Simulation summary

Formula  System  Theory  Remark  Result
1 ML H(fcc)/Ru(0001)  O atom (in C2H2F3O2; bonded to C, and to 3 Ru of the surface) of reacted CF3COOH (turned into C2H2F3O2 (with H from the slab, on Ru)), coverage 0.99 per nm²  PBEsol ΔSCF on r²SCAN+rVV10 geometries  its lab check passed, but had no case like this; other products may be lower  O 1s core-level binding energy (CLBE, Fermi-level reference, aligned to one measured peak) 531.56 eV
amorphous HfO2 with 6.7 OH per nm²  full inhibitor layer of 1,2-ethanedithiol (bound by ethanedithiol + OH* → C2H5S2* + H2O), 1.19 nm² cell, 3.3 molecules per nm²  r²SCAN+rVV10  one patch of a glass that a learned potential made; some protons have moved; the full layer is unfavourable at 200 °C and 100 Pa  fraction of surface area covered by the molecules' vdW spheres 0.84; largest pinhole diameter 2.3 angstrom; mean h_top of the molecules, measured from the surface 2.9 angstrom